{"formula": "monoclinic Ti₅O₂", "sg": "C2/c", "xc": "r²SCAN", "unit cell dimension a [angstrom]": 12.99, "cell length b [angstrom]": 5.169, "c-axis lattice parameter [angstrom]": 5.594, "density ρ [g/cm³]": 4.974, "average nearest-neighbor distance [angstrom]": 2.067, "conventional unit cell angle β [degrees]": 105.4}
{"formula": "monoclinic HfTe₄", "sg": "C2/c", "xc": "GGA-PBEsol", "unit cell dimension a [angstrom]": 9.188, "cell length b [angstrom]": 9.202, "c-axis lattice parameter [angstrom]": 7.096}
{"formula": "monoclinic Zn₂SeMoO₇", "sg": "P2₁", "case": "arsenic-on-oxygen substitution (site 6 of 7), 1 out of 28", "xc": "HSE", "unit cell dimension a [angstrom]": 5.194, "cell length b [angstrom]": 8.922, "c-axis lattice parameter [angstrom]": 7.532, "d_avg (doped site to nearest atom) [angstrom]": 2.418, "per-atom volume change ΔV/V_0 [%]": 9.714}
{"formula": "monoclinic Ga₆PAs₅", "sg": "Pm", "case": "bismuth-on-arsenic substitution (site 3 of 5), 1 out of 10", "xc": "r²SCAN", "unit cell dimension a [angstrom]": 6.966, "cell length b [angstrom]": 4.022, "c-axis lattice parameter [angstrom]": 9.838, "average distance from the impurity site to the 4 nearest atoms [angstrom]": 2.622, "per-atom volume change ΔV/V_0 [%]": 2.930}